- Cs3BiF6 (Fm-3m): r2SCAN formation energy from the elements -2.8 eV per atom
- HfNbF3 (Pmmm): r2SCAN bulk modulus 71 GPa
- RbFeO2 (I-42d): r²SCAN+U magnetic moment 0.0 μB per atom
- Sm2Mg3Cd (R-3m): PBEsol f-electron excitation energy to the unoccupied bands in the Hubbard-I approximation 5.4 eV
- RbSmTe2 (R-3m): r²SCAN+rVV10 crystal density 5.34 g/cm3, ΔE vs. competing phases -149 meV/atom
- W3Cr3B2C (P-62m): PBE shear elastic modulus 197 GPa, Young's modulus (Y) 493 GPa
- RbLu2Cl6 (Fm-3m): r2SCAN magnetic moment 0.0 μB per atom
- Sc2ZrAs2Se2 (P2_1/m): PET-MAD, harmonic, on a structure that the potential relaxed and DFT didn't frequency of the softest zone-centre optic mode with a machine-learning interatomic potential (negative when imaginary) 50 cm-1, ML-potential frequency of the top Gamma-point phonon excluding the LO shift 276 cm-1, lowest phonon frequency at cell-doubling wavevectors from a machine-learning potential (negative if imaginary) 9 cm-1, largest imaginary phonon frequency from a machine-learning potential (given as negative, 0 if none) 0 cm-1, maximum phonon frequency (machine-learning potential) 280 cm-1, first moment of the normalised phonon DOS from a machine-learned potential 159 cm-1
- Cs2Ag3InSe4 (P4_2/nnm): r²SCAN+rVV10 magnetic moment 0.0 μB per atom
- MgCuGa (F-43m): r2SCAN formation energy from the elements -0.1 eV per atom
- RbBa2IO6 (Fm-3m): r2SCAN formation energy from the elements -1.8 eV per atom
- NdCuSe2 (P2_1/c): r2SCAN (remark: 4f moments left out) magnetic moment 0.0 μB per atom
- TlBaAlF6 (P4/nmm): r2SCAN formation energy from the elements -3.6 eV per atom
- CsRbS (P-62m): r²SCAN+rVV10 magnetic moment 0.0 μB per atom
- Pb2ZnF6 (Imm2): HSE06 formation energy from the elements -2.4 eV per atom
- BaAs (Pnma): PBE V/N 34 A^3/atom